Computed values

When a surface Co atom (bonded to 9 Co, and to F of the adsorbate; level with the adsorbate-free surface's top heavy atom; one of 6 alike) beside the adsorbed product of the step WF5* → WF4* + F* (earlier: WF6 dissociates at its bond to F) on clean Co(0001) (surface coverage 1.19 nm⁻²) is calculated with PBEsol ΔSCF on r²SCAN+rVV10 geometries (remark: its lab check passed, but had no case like this; its calibration, in a metal, may not carry over; the product may have lower forms; about the mean of a spin-split line), the Co 2p3/2 core-level binding energy relative to E_F (calibrated against one experimental peak) is 778.14 eV.